Computed values

Within ωB97M-V/SMD//B3LYP-D4 with no outer waters, the aqueous [CrF4]²⁻ ion (square planar, quintet) is found to have a net atomic charge of chromium from intrinsic atomic orbitals of 1.23 e, an average intrinsic atomic orbital (IAO) charge per F ligand of -0.81 e and an integrated spin density on Cr of 3.87.
[CrCl(H2O)5]2+ in water (quartet state, octahedral geometry) was studied in ωB97M-V/SMD//B3LYP-D4 with no outer waters, where its net atomic charge of chromium from intrinsic atomic orbitals equals 1.52 e, its chlorine ligand partial charge from intrinsic atomic orbital analysis equals -0.55 e, its mean net charge per inner-sphere water molecule in the intrinsic atomic orbital basis equals 0.21 e, its highest IAO charge on any H atom equals 0.454 e and its integrated spin density on Cr equals 2.94.